Simulation summary

Within RPBE//r2SCAN+rVV10, a full inhibitor layer of FC6H4NH2 (bound by FC6H4NH2 → C6H5NF* + ½ H2) on bare molybdenum(110) (1.54 nm² slab cell, inhibitor loading 2.6 molecules/nm²) (remark: r2SCAN+rVV10 missed its lab check on layers' densities and losses; the full layer is bonded otherwise than a lone molecule) is found to have a mean reaction energy per molecule of -0.35 eV and a reaction energy of putting back the most weakly held molecule of 0.42 eV. Within r2SCAN+rVV10, a full inhibitor layer of butanal (bound by butanal → C4H7O* + ½ H2) on bare ruthenium(0001) (1.57 nm² slab cell, inhibitor loading 3.8 molecules/nm²) (remark: this method missed its lab check on layers' densities and losses) is found to have a mean reaction energy per molecule of -1.45 eV and a reaction energy of putting back the most weakly held molecule of -1.18 eV. A full inhibitor layer of hexafluoroacetylacetone (enol) (bound by Hhfac + OH* → C5HO2F6* + H2O) on a-SiO2 (4.1 OH/nm²) (1.45 nm² slab cell, inhibitor loading 2.8 molecules/nm²) was studied in ωB97M-V//r2SCAN+rVV10 (remark: r2SCAN+rVV10 missed its lab check on layers' densities and losses; one patch of a glass that a learned potential made; the full layer is unfavourable at 200 °C and 100 Pa; the slab has a lower form; this layer may not form), where its mean reaction energy per molecule equals 0.10 eV and its reaction energy of putting back the most weakly held molecule equals 0.32 eV. Within r2SCAN+rVV10, a full inhibitor layer of butanethiol (bound by BuSH → C4H9* + S* + ½ H2) on bare tungsten(110) (1.48 nm² slab cell, inhibitor loading 2.7 molecules/nm²) (remark: this method missed its lab check on layers' densities and losses; the first product reacted further; this form may be reached only by further steps) is found to have a mean reaction energy per molecule of -4.42 eV and a reaction energy of putting back the most weakly held molecule of -4.05 eV. Within ωB97M-V//r2SCAN+rVV10, a full inhibitor layer of 1,2-ethanedithiol (bound by ethanedithiol + NH2* → C2H5S2* + NH3) on a-Si3N4 with an areal density of 4.3 per nm² for NH2 and 4.3 per nm² for NH (1.16 nm² slab cell, inhibitor loading 3.4 molecules/nm²) (remark: r2SCAN+rVV10 missed its lab check on layers' densities and losses; one patch of a glass that a learned potential made; the slab has a lower form; this layer may not form) is found to have a mean reaction energy per molecule of -0.33 eV and a reaction energy of putting back the most weakly held molecule of -0.32 eV. A full inhibitor layer of 2,2,6,6-tetramethyl-3,5-heptanedione (enol) (bound by Hthd → C11H19O2* + ½ H2) on bare Cu(111) (1.48 nm² cell, 1.3 molecules per nm²) was studied in rev-vdW-DF2//r2SCAN+rVV10 (remark: r2SCAN+rVV10 missed its lab check on layers' densities and losses), where its mean reaction energy per molecule equals -0.38 eV and its reaction energy of putting back the most weakly held molecule equals -0.35 eV. Within rev-vdW-DF2//r2SCAN+rVV10, a full inhibitor layer of trimethylamine (bound by NMe3 → NMe3*) on a-HfO2 (6.7 OH/nm²) (1.19 nm² slab cell, inhibitor loading 1.7 molecules/nm²) (remark: r2SCAN+rVV10 missed its lab check on layers' densities and losses; one more molecule would fit; one patch of a glass that a learned potential made; this layer may not form) is found to have a mean reaction energy per molecule of -0.78 eV and a reaction energy of putting back the most weakly held molecule of -0.56 eV.